Compound, Symmetry, System, Theory, Remark, Result, expt.
Mg8 S1 Se4 Te3, "R-3m, rhombohedral", -, PBEsol, -, electron effective mass 0.25 m_e, -
zincblende tin carbide(110) surface, -, "8.9 Å film, hydrogen-capped", HSE06@PBE, -, theoretical smallest direct gap 2.647 eV, -
ordered Sb2Se0.5Te2.5, "C2/m, monoclinic", -, PBE+D3(BJ), -, volume 30.4 Å³/atom, -
anti-CdCl2-type cesium monoxide(11-20) surface, -, 8.2 Å film, HSEsol, -, electron affinity 0.96 eV, Cs2O (R-3m): electron affinity = 0.6 eV
ordered InSe0.5S0.5, -, "Sb_S in a sheet, 25% Sb", PBEsol, -, net spin moment of the cell 0.998 μB; largest spin moment on one atom 0.136 μB, -
As1 In3 P1 Sb1, -, "(100)-oriented film, about 9 Å thick ({100} on the underlying tetragonal axes), with Bi for the outermost As", revPBE, -, electron affinity 3.84 eV, -
2H-WS2, P63/mmc, "neutral W vacancy, 24-atom cell, W-rich", PET-OMat-S (machine-learned potential), doubtful: it includes the strain energy of another functional's geometry, formation energy 6.08 eV, -
4H-Ge, P63/mmc, "Sb substituting for Ge (site 2 of 2), 1 in 32", PBE, -, lattice constant a 4.114 Å; lattice constant c 13.38 Å; mean distance from the doped site to its 4 nearest neighbours 2.678 Å; change in volume per atom 2.173 %, -